ScTaAl2As2 (F222)
functional: AM05
N(E) within ~0.2 eV of E_F: 0.442 states/eV per atom

γ-CuTi, at 4 GPa
functional: PBEsol
N(E) within ~0.2 eV of E_F: 0.583 states/eV per atom
⟨v_F⟩: 3.929 10⁵ m/s
melting point: 1236 K
measured: CuTi (B11, P4/nmm) at ambient pressure: melting point = 985 °C (congruent)

CrMnO6Ti2 (R3, #146)
functional: vdW-DF2
N(E) within ~0.2 eV of E_F: 0.343 states/eV per atom
spin polarisation near the Fermi level: -99.33 %
highest spin magnetic moment among all atomic sites: 4.153 μ_B

CdCuS2 (P3m1)
functional: PBE+D3
N(E) within ~0.2 eV of E_F: 0.540 states/eV per atom
⟨v_F⟩: 3.600 10⁵ m/s